Computed values

Q: What does r2SCAN+rVV10 give for an unsupported 6-cation-layer ZrO$_{2}$ (001) slab cleaved from the tetragonal P42/nmc phase (Miller indices referred to a 3.6 × 3.6 × 5.2 Å cell, 2 H$_{2}$O adsorbed per 26 Å² surface cell on each side) (remark: not checked against measurements; the film left that phase as it relaxed, and what it became depends on the search; sensitive to the arrangement of H; the k-mesh can miss a band edge)?
A: The ionisation potential averaged over the two faces is 6.64 eV, the mean electron affinity of the two faces is 2.21 eV and the theoretical band gap (counting any surface states) is 4.43 eV.

Q: What does one-shot HSE06 on r2SCAN+rVV10 orbitals and geometries give for an unsupported (110) nanosheet comprising 8 cationic layers of orthorhombic Pca21-Hf$_{0.5}$Zr$_{0.5}$O$_{2}$ (polar axis along c, alternating Hf and Zr planes, 1 HF adsorbed per 37 Å² surface cell on each side) (remark: not checked against measurements; sensitive to the arrangement of H; the k-mesh can miss a band edge)?
A: The ionisation potential averaged over the two faces is 8.22 eV, the mean electron affinity of the two faces is 2.49 eV and the theoretical band gap (counting any surface states) is 5.74 eV.